Simulation summary

Crystal	Space group	System	Theory	Remark	Result
dehydrated amorphous SiO2 with strained, exposed Si sites and 1.4 free OH/nm²	-	Al atom (in C5H13AlO; bonded to 2 C and O, and to O of the surface) of reacted AlMe2(OiPr) (inserted into a surface Si-O bond), adsorption density 0.69 nm⁻²	r2SCAN on r2SCAN+rVV10 geometries	one small patch, and a learned potential made the glass; the surface is metastable, as it has a lower form; other products may be lower	Bader atomic charge q(Al) in the electronic ground state 2.37 e; Bader charge on Al in the core-hole state, including the charge of the hole 2.59 e; screening electrons gained by the adsorbate with the core hole (Bader count, which overstates charge transfer) 0.19
reaction SiClN(CH3)2(a) → SiN(CH3)2(a) + Cl(a) on δ-Ni2Si(100), Ni termination, b < a < c axis convention	-	-	r2SCAN+rVV10//rev-vdW-DF2	the same calculation in rev-vdW-DF2 missed its lab check	reaction barrier measured from the adsorbed reactant 0.41 eV
beta-Si3N4	P63/m	Y on Si's site, charge 0, spin 1/2, about Cs symmetry, nucleus: N with 2 Si at 1.73 Å and 1 Y at 2.17 Å, with the most spin	r2SCAN on HSE06 geometries	in a test radical the isotropic part was over 25% off the all-electron value	¹⁴N isotropic hyperfine coupling constant 38.1 MHz; ¹⁴N anisotropic hyperfine constant b (A∥ = a + 2b) 30.8 MHz
isolated neutral Cd–Hg diatomic system	-	lowest-lying state found, classical elastic scattering, repulsive part of the interaction, vs. relative kinetic energy	scalar-relativistic Hartree-Fock	not checked against measurements	transport cross section at 100 eV 5.92 Å²; transport cross section at 300 eV 3.83 Å²; transport cross section at 1000 eV 2.19 Å²; transport cross section at 3000 eV 1.23 Å²
Sb-for-P substitution in suspended monolayer black phosphorus	-	-	DFT-HSE06	such sites, shapes and spins missed their lab check	spin magnetic moment per supercell, charge state 0 0.0 Bohr magnetons; nearest-neighbour Sb–P distance in charge state 0 2.52 Å; Bader charge on Sb (q = 0) 0.70 e
C14 Laves phase Li2Ca	-	DFT-r2SCAN optimised crystal structure	DFT-HSE06	-	ρ₀λ product along a (constant mean free path approximation) 11.7 ×10⁻¹⁶ Ω m²; resistivity–mean free path product for transport along c, constant-λ approximation 15.6 ×10⁻¹⁶ Ω m²; ρ_0λ from the directionally averaged conductivity in the constant-mean-free-path approximation 12.7 ×10⁻¹⁶ Ω m²
a-InGaZnO4 (cooling rate 270 K/ps)	-	O atom (bonded to 1 In, 1 Ga and 2 Zn; 3.81 Å from the defect) at interstitial H (charge -1; as a hydroxyl; nearest metals Zn at 2.6 Å, Zn at 2.7 Å, Zn at 2.8 Å, In at 2.9 Å and In at 3.3 Å)	DFT-r2SCAN	such values missed their lab check; a learned potential made the glass; metals trap two of the electrons, and in HSE06 such forms are almost never as stable as charge +1; includes a lasting rearrangement of the glass	¹⁷O quadrupolar coupling constant C_Q -2.77 MHz; EFG asymmetry parameter η 0.88
half-Heusler HfRuSb	-	DFT-r2SCAN optimised crystal structure	DFT-r2SCAN	-	ρ₀ × λ, isotropic constant electron mean free path 10.5 ×10⁻¹⁶ Ω m²
appearance of F⁺ from gaseous ZrHF3 under electron impact (co-products: ZrHF2 + 2 e⁻)	-	-	B2GP-PLYP-D3(BJ)//ωB97X-D3(BJ)	not checked against measurements	0 K thermochemical limit for the reaction 24.20 eV
substitutional F on the O site in amorphous In-Ga-O (In:Ga = 3:1)	-	on a host O site, original nearest neighbours Ga (1.84 Å), Ga (1.98 Å), In (2.24 Å) and In (2.43 Å)	HISS	a learned potential made the glass; not checked against measurements; one site in one model	(+/-) defect level below the bottom of the conduction band -1.10 eV
orthorhombic molybdenum hemicarbide (Mo2C)	Pbcn, orthorhombic	vacancy-assisted Cu migration, Mo-site substitution plus Mo vacancy, a < c < b cell convention	PBEsol on r2SCAN geometries	not checked against measurements	impurity–vacancy binding energy (positive if attractive) 0.32 eV
fluorite-type CoSi2	Fm-3m	P on Si's site	DFT-PBEsol	not checked against measurements	Ω_rel -1.2 Å³; biaxial strain coefficient of the formation energy, (001) plane, tensile strain positive 11 meV/%; strain derivative of the defect formation energy under uniaxial tension along [100] 3 meV/%